First-principles data

Ca2Ni2Si (No. 15) by r2SCAN => reflectance (450 nm) 49 %, reflectance (550 nm) 54 %, reflectance (633 nm) 58 %, reflectance (650 nm) 59 %
PaHCl (R-3m) by r²SCAN+rVV10 => electrons per atom (filled shells, Pa 6d) 2.8, band centre from the Fermi level (filled shells, Pa 6d) -3.25 eV, electrons per atom (filled shells, Pa 5f) 1.6, band centre from the Fermi level (filled shells, Pa 5f) -1.23 eV, electrons per atom (filled shells, H 1s) 0.9, band centre from the Fermi level (filled shells, H 1s) -5.20 eV